[DFT-r2SCAN] Fe1 Mn1 O8 P2 (Pmc21, no. 26): computed gap between filled and empty bands at the mesh's k-points, which can be wider than the band gap (0 if under 0.1 eV) = 0.99 eV